DFT results

DFT (r2SCAN) predicts that the Mo-Co-Pt compound MoCo3Pt4 (I4/mmm) has an average volume per atom of 13.9 Å³ per atom.
PET-OMat-S (machine-learned potential) gives the chromium ruthenium silicide CrRu5Si4 (P4/mmm) (remark: not the ground state) a Hill-averaged shear modulus G_H of 116.6 GPa, an E_VRH of 300.6 GPa, a stiffness matrix element C11 of 431.3 GPa, a stiffness matrix element C12 of 112.3 GPa, a stiffness matrix element C13 of 154.4 GPa and a stiffness matrix element C33 of 432.9 GPa.
r²SCAN+rVV10 gives ordered Ge0.75Si0.25C (P-6m2) (+1% [11-20] uniaxial strain) a calculated E_g (direct) of 1.679 eV.
vdW-DF predicts that PbHg3SSe3 (P3m1) ((0001)-plane biaxial strain: -4.5%) (remark: doubtful: the gap is so narrow that the bands may be crossed or inverted) has a calculated E_g (direct) of 0.048 eV.
DFT (PBEsol) gives Cd2WMoN4 (P-6m2) an average volume per atom of 11.2 Å³ per atom.
WC predicts that dhcp Co (P6_3/mmc) (FM state) has a total magnetic moment per atom of 1.60 μB/atom. When Co (hexagonal) is measured, the saturation moment per atom is 1.715 μB (saturation moment at 0 K).
PET-MAD-S 1.6+D3(BJ) (machine-learned potential) gives the cadmium beryllium sulfide Cd4BeS5 (I-4m2) a compression modulus of 68 GPa.
PET-OMat-S (machine-learned potential) gives Ga2Al4Sb5P (P3m1) a stiffness matrix element C44 of 24.26 GPa, an isotropic Poisson ratio (VRH) of 0.259, a Vickers hardness (empirical model) of 4.327 GPa, a longitudinal sound speed in the polycrystalline material of 4.521 km s⁻¹, an isotropic aggregate V_S of 2.579 km s⁻¹ and a θ_D^el of 279.4 K.
DFT (PBEsol) gives HfZr5C6 (C2/m) (+2.25% biaxial strain in the (100) plane, other dimensions held) a density of states N(E) averaged over approximately E_F ± 0.4 eV of 0.165 states/eV per atom, a strain energy of 21.16 meV/atom and a mean in-plane normal stress in the tension-positive convention of 11.95 GPa.
DFT (PBEsol) gives Pb4Al6O12Te (I-43m) a formation enthalpy of -2.25 eV per atom.
PET-OMat-S (machine-learned potential) predicts that RuCo2Ni2 (C2/m) has an average volume per atom of 11.5 Å³ per atom.
DFT (PBEsol) predicts that Cu7Sb (Fm-3m) has an average volume per atom of 12.8 Å³ per atom.